DFT results

tetragonal Cs$_{3}$PtO$_{4}$ in I4/mmm by r²SCAN => energy above hull 0.0 meV/atom, cohesive energy 3.60 eV/atom, density 5.93 g/cm³, formation energy with spin-orbit coupling -1.218 eV/atom
monoclinic FeRhAs in P2$_{1}$/m by r²SCAN => plasma frequency 1.60 eV, rms Fermi velocity 2.34 ×10⁵ m/s, resistivity times mean free path 50.2 ×10⁻¹⁶ Ω m², lowest plasma frequency 1.45 eV, highest plasma frequency 1.70 eV, resistivity times mean free path along best axis 47.6 ×10⁻¹⁶ Ω m²
hexagonal EuAgSb in P6$_{3}$/mmc by r²SCAN+rVV10 => states at the Fermi level 0.16 per eV per atom
triclinic CaBiO(PO$_{4}$) in P$\bar{1}$ by r²SCAN shifted to the HSE06 gap+SOC => refractive index at 589 nm (at 31° from c) 1.91, refractive index at 589 nm (at 46° from a) 1.93, refractive index at 589 nm (at 46° from b) 1.96